DFT results

Q: What does DFT-r2SCAN give for an O atom (bonded to 1 In and 2 Ga; to 2 In and 2 Ga without the defect; 2.19 Å from the defect) at an O vacancy (charge +2; the missing O was bonded to 2 Ga and 1 Zn; nearest metals Ga at 2.0 Å, Ga at 2.3 Å, Ga at 2.6 Å, Zn at 2.7 Å and In at 3.4 Å) in amorphous In-Ga-Zn oxide (In:Ga:Zn = 1:4:1) (remark: such values missed their lab check; a learned potential made the glass; includes a lasting rearrangement of the glass)?
A: The ¹⁷O quadrupole coupling constant (C_Q) is 5.82 MHz and the EFG asymmetry parameter η is 0.23.

Task: estimate the DFT-r2SCAN result for an O atom (bonded to 3 In; 3.52 Å from the defect) at interstitial H (charge -1; as H on metal; nearest metals In at 1.9 Å, In at 1.9 Å, Ga at 2.3 Å, In at 3.2 Å and Ga at 3.3 Å) in amorphous oxide of In and Ga in the atomic ratio 2:1 (remark: such values missed their lab check; a learned potential made the glass; usually not the lowest form at this charge).
Answer: ¹⁷O quadrupole coupling constant (C_Q) 5.25 MHz and EFG asymmetry parameter η 0.37